{"compound": "gas-phase protolysis Hf(N(CH3)2)3Cp + HCl → Hf(N(CH3)2)2CpCl + HN(CH3)2", "method": "collision theory for hard spheres 5 Å across", "remark": "not checked against measurements; no saddle was found, and the real rate may be far lower", "common logarithm of an upper bound on the second-order rate coefficient in cm³ molecule⁻¹ s⁻¹ at 100 °C in the infinite-pressure limit": -9.4, "common logarithm of an upper bound on the second-order rate coefficient in cm³ molecule⁻¹ s⁻¹ at 200 °C in the infinite-pressure limit": -9.4, "common logarithm of an upper bound on the second-order rate coefficient in cm³ molecule⁻¹ s⁻¹ at 300 °C in the infinite-pressure limit": -9.3, "common logarithm of an upper bound on the second-order rate coefficient in cm³ molecule⁻¹ s⁻¹ at 400 °C in the infinite-pressure limit": -9.3}
{"compound": "exchange reaction Mo(CH3)2Cl2(g) + Al(CH3)3(g) → Mo(CH3)3Cl(g) + Al(CH3)2Cl(g)", "method": "collision theory for hard spheres 5 Å across", "remark": "not checked against measurements; no saddle was found, and the real rate may be far lower; a second search found a slower path, over a saddle", "common logarithm of an upper bound on the second-order rate coefficient in cm³ molecule⁻¹ s⁻¹ at 100 °C in the infinite-pressure limit": -9.5, "common logarithm of an upper bound on the second-order rate coefficient in cm³ molecule⁻¹ s⁻¹ at 200 °C in the infinite-pressure limit": -9.5, "common logarithm of an upper bound on the second-order rate coefficient in cm³ molecule⁻¹ s⁻¹ at 300 °C in the infinite-pressure limit": -9.4, "common logarithm of an upper bound on the second-order rate coefficient in cm³ molecule⁻¹ s⁻¹ at 400 °C in the infinite-pressure limit": -9.4}